CaScZn17 (R3m, rhombohedral)
functional: r²SCAN
volume-normalized absorption cross section of a small nanosphere in water (400–700 nm): 9.1 μm²/μm³
volume-normalized absorption cross section of a small nanosphere in water (700–1350 nm): 4.2 μm²/μm³